Calculated properties

[r²SCAN ΔSCF on r²SCAN+rVV10 geometries] bare diamond(100) with an (2×1) reconstruction of symmetric dimers, O atom (in C2H5O; bonded to C, and to C of the surface) of reacted EtOH (split into C2H5O (on C) and H (on C)), adsorption density 0.99 nm⁻² (remark: not checked against measurements; other products may be lower): O 1s core-electron binding-energy shift with respect to O bonded to H and C in gaseous C2H5OH = -0.87 eV, initial-state part of the O 1s shift (relative to O bonded to H and C in gaseous EtOH) = 1.60 eV, final-state (screening) part of the O 1s shift (relative to O bonded to H and C in gaseous EtOH) = -2.47 eV
[HSE06 ΔSCF on r²SCAN geometries] amorphous In-Ga-Zn oxide (In:Ga:Zn = 1:1:2), O atom (neighbours Ga at 1.81 Å (which has 4 O), Ga at 1.99 Å (4 O), In at 2.13 Å (4 O); 2.36 Å from the defect) at an O vacancy with one H 2.2 Å away (charge -1; as H on metal; the missing O was bonded to 2 Ga and 1 Zn; the metals nearest to the vacant site are Ga at 1.6 Å, Zn at 1.7 Å, Ga at 2.7 Å, Zn at 3.1 Å and Zn at 3.2 Å) (remark: not checked against measurements; a learned potential made the glass; metals trap two of the electrons, and in HSE06 such forms are almost never as stable as charge +1; includes a lasting rearrangement of the glass; without the cell's charged background, about 0.2 eV higher per unit of positive charge): O 1s chemical shift in binding energy, referenced to the average of all O sites in the defect-free film = -0.03 eV